Simulation summary

OFR2 run on CoNi2 [Immm] finished: density = 9.38 g/cm³, states at Fermi level = 0.82 per eV per atom
r2SCAN+rVV10 run on epsilon-Ag3Sn [Pmmn] finished: energy of formation = 0.00 eV per atom [experiment: formation enthalpy -0.0435 eV/atom (298 K)]